## Ca5In4Sb5 (P4nc)
r2SCAN+rVV10 results
5s orbital population per In atom (occupied states): 1.2
indium 5s band centre (filled states only, Fermi level at zero): -5.80 eV
5p orbital population per In atom (occupied states): 2.3
5s orbital population per Sb atom (occupied states): 1.7
antimony 5s band centre (filled states only, Fermi level at zero): -8.85 eV
5p orbital population per Sb atom (occupied states): 4.2

## Mn5As4 (I4/m)
DFT-r2SCAN results
net magnetization: 0.0 μB per atom

## Ca3Pd2Pt (Cmmm)
DFT-r2SCAN results
shortest Ca–Pt distance: 2.98 angstrom
shortest Ca–Pd distance: 3.01 angstrom

## MgHfAuZn (F-43m)
DFT-r2SCAN results
position of the reflectivity dip: 410 nm
reflectance R(λ_dip): 39 %